Calculated properties

## YN (No. 194), at T = 600 K
DFT-r2SCAN results
frequency below which heat is carried in 100 nm grains (50%): 113 cm-1
frequency below which heat is carried in 100 nm grains (90%): 223 cm-1

## CuCo2(AsO4)2 (P-1), at 300 K
r²SCAN+U results
frequency below which heat is carried in 100 nm grains (50%): 76 cm-1
frequency below which heat is carried in 100 nm grains (90%): 186 cm-1

## Ba$_{2}$Ni$_{3}$F$_{10}$ (No. 12), at T = 300 K
r²SCAN+U results
frequency below which heat is carried in 100 nm grains (50%): 48 cm-1
frequency below which heat is carried in 100 nm grains (90%): 255 cm-1

## Sr3YFeO6 (R-3c), at 300 K
r²SCAN+U results
frequency below which heat is carried in 100 nm grains (50%): 87 cm-1
frequency below which heat is carried in 100 nm grains (90%): 283 cm-1

## 9R-BaMnO$_{3}$, at T = 600 K
r²SCAN+U results
frequency below which heat is carried in 100 nm grains (50%): 84 cm-1
frequency below which heat is carried in 100 nm grains (90%): 393 cm-1

## TiV$_{3}$O$_{8}$ (No. 1), at T = 600 K
r²SCAN+U results
frequency below which heat is carried in 100 nm grains (50%): 101 cm-1
frequency below which heat is carried in 100 nm grains (90%): 347 cm-1

## BaFe$_{2}$(P$_{2}$O$_{7}$)$_{2}$ (No. 15), at T = 600 K
r²SCAN+U results
frequency below which heat is carried in 100 nm grains (50%): 80 cm-1
frequency below which heat is carried in 100 nm grains (90%): 344 cm-1

## CaIn$_{2}$O$_{4}$ (No. 227), at T = 600 K
DFT-r2SCAN results
frequency below which heat is carried in 100 nm grains (50%): 70 cm-1
frequency below which heat is carried in 100 nm grains (90%): 208 cm-1

## chalcopyrite-type NaPN$_{2}$, at T = 300 K
DFT-r2SCAN results
frequency below which heat is carried in 100 nm grains (50%): 166 cm-1
frequency below which heat is carried in 100 nm grains (90%): 438 cm-1

## TiSn$_{2}$O$_{6}$ (No. 136), at T = 600 K
DFT-r2SCAN results
frequency below which heat is carried in 100 nm grains (50%): 103 cm-1
frequency below which heat is carried in 100 nm grains (90%): 275 cm-1

## hexagonal Eu$_{2}$O$_{3}$, at T = 600 K
DFT-r2SCAN results
frequency below which heat is carried in 100 nm grains (50%): 79 cm-1
frequency below which heat is carried in 100 nm grains (90%): 338 cm-1

## half-Heusler ZrIrSb, at T = 300 K
DFT-r2SCAN results
frequency below which heat is carried in 100 nm grains (50%): 96 cm-1
frequency below which heat is carried in 100 nm grains (90%): 160 cm-1